Simulation summary

At the GGA-PBEsol level, BeCd2Zn5S8 (space group R3m) (remark: without LO-TO splitting) shows a highest zone-center phonon frequency of 604 cm-1.
According to r²SCAN+D3(BJ), AlSBr (space group P3m1) (remark: without LO-TO splitting) has a highest zone-center phonon frequency of 439 cm-1.
At the r²SCAN level, La6As2PSb3 (space group C2/m) (remark: without LO-TO splitting) shows a highest zone-center phonon frequency of 201 cm-1.
At the r²SCAN+D3(BJ) level, PbHgBr2I2 (space group C2/m) (remark: without LO-TO splitting) shows a highest zone-center phonon frequency of 126 cm-1.